Calculated properties

DFT (LDA) gives 2H-TaS2 in P63/mmc (remark: doubtful: it includes the strain energy of another functional's geometry) an energy relative to the R-3m structure of -23.61 meV/atom.
DFT-HSE06 gives tetragonal Mn$_2$Zr$_2$CSi$_2$ in #139 a calculated band gap of 0.00 eV.
GW (G0W0 from r2SCAN) predicts that rhombohedral Te$_2$Se in #160 (biaxially strained by -1.2% in the (0001) plane) has a calculated smallest direct gap of 1.075 eV.
AM05 predicts that rhombohedral Ag-Cu compound Ag$_6$Cu in #148 has a formation energy of 0.05 eV per atom.